DFT results

| Compound | Symmetry | Case | Method | Remark | Result |
|---|---|---|---|---|---|
| cotunnite-type BaF$_2$ | - | $\mathrm{Na_{Ba}}$ center | r²SCAN with HSE06 band edges | further charges may be stable | number of unpaired spins in charge state 0 1; number of unpaired spins in charge state -1 0.00 |
| InAsS$_3$ | Pnma, orthorhombic | $\mathrm{As_{In}}$ center | r²SCAN+rVV10 with HSE06 band edges | further charges may be stable | number of unpaired spins in charge state +2 0.00; number of unpaired spins in charge state +1 1; number of unpaired spins in charge state 0 0.00 |
| Ag$_2$W$_2$O$_7$ | P$\bar{1}$, triclinic | $\mathrm{Nb_{W}}$ center, 2i Wyckoff site with reduced coordinates (0.23, 0.79, 0.05) | r²SCAN with HSE06 band edges | further charges may be stable | number of unpaired spins in charge state 0 1; number of unpaired spins in charge state -1 0.00 |
| β-GeS$_2$ | P2$_1$/c, monoclinic | $\mathrm{Ge_{S}}$ center, 4e Wyckoff site, (x, y, z) = (0.33, 0.03, 0.8) | r²SCAN+rVV10 with HSE06 band edges | - | number of unpaired spins in charge state +2 0.00; number of unpaired spins in charge state 0 0.00; number of unpaired spins in charge state -1 1; number of unpaired spins in charge state -2 0.00 |
| W$_2$MoSe$_2$S$_4$ | P$\bar{6}$m2, hexagonal | $\mathrm{V_{W}}$ center | r²SCAN+rVV10 with HSE06 band edges | further charges may be stable | number of unpaired spins in charge state -3 1 |
| Ca4Al2Si2O11 | C2 | Al vacancy | r²SCAN with HSE06 band edges | further charges may be stable | number of unpaired spins in charge state +2 1; number of unpaired spins in charge state +1 0.00; number of unpaired spins in charge state -2 1; number of unpaired spins in charge state -3 0.00 |
| NZP-type SrZr$_4$(PO$_4$)$_6$ | - | $\mathrm{Li_{Sr}}$ center | r²SCAN with HSE06 band edges | further charges may be stable | number of unpaired spins in charge state 0 1; number of unpaired spins in charge state -1 0.00 |
| La$_3$YO$_6$ | R$\bar{3}$, rhombohedral | $\mathrm{La_{i}}$ center | r²SCAN with HSE06 band edges | further charges may be stable | number of unpaired spins in charge state +3 0.00; number of unpaired spins in charge state +2 1 |
| BaMgTe$_2$ | Pnma, orthorhombic | $\mathrm{Te_{i}}$ center | r²SCAN+rVV10 with HSE06 band edges | further charges may be stable | number of unpaired spins in charge state 0 0.00; number of unpaired spins in charge state -1 1; number of unpaired spins in charge state -2 0.00 |
| BaTe | P6$_3$/mmc, hexagonal | $\mathrm{V_{Te}}$ center | r²SCAN+rVV10 with HSE06 band edges | further charges may be stable | number of unpaired spins in charge state +2 0.00; number of unpaired spins in charge state +1 1; number of unpaired spins in charge state 0 0.00 |
| Ag$_6$W$_3$O$_8$(TeO$_3$)$_4$ | C2/c, monoclinic | $\mathrm{V_{Te}}$ center, 8f lattice site located at 0.23, 0.37, 0.65 | r²SCAN with HSE06 band edges | - | number of unpaired spins in charge state +1 1; number of unpaired spins in charge state 0 0.00; number of unpaired spins in charge state -1 1; number of unpaired spins in charge state -2 0.00; number of unpaired spins in charge state -3 1; number of unpaired spins in charge state -4 0.00 |
| Cd$_4$Se$_3$S | Pmn2$_1$, orthorhombic | $\mathrm{Se_{Cd}}$ center, Wyckoff site 2a, x = 0, y = 0.83, z = 0.48 | r²SCAN+rVV10 with HSE06 band edges | further charges may be stable | number of unpaired spins in charge state +2 0.00; number of unpaired spins in charge state +1 1; number of unpaired spins in charge state 0 0.00; number of unpaired spins in charge state -2 0.00 |